{"compound": "W-on-Ga substitutional defect near the amorphous HfO2/amorphous InGa3Zn2O8 heterointerface", "system": "at a depth of 1.5 Å in amorphous InGa3Zn2O8 from interface 1", "method": "TASK", "remark": "one site in one model; shallow levels aren't counted; includes a wider rearrangement of the stack", "stable charge state at the a-InGa3Zn2O8 VBM [e]": 3, "most stable charge state when EF lies at the CBM of a-InGa3Zn2O8 [e]": 2}
{"compound": "O vacancy with added N near the amorphous Al2O3/amorphous InGa3Zn2O8 interface", "system": "at a depth of 0.4 Å in amorphous Al2O3 from interface 2", "method": "r²SCAN", "remark": "one site in one model; shallow levels aren't counted; includes a wider rearrangement of the stack", "stable charge state at the a-InGa3Zn2O8 VBM [e]": 4, "most stable charge state when EF lies at the CBM of a-InGa3Zn2O8 [e]": -1}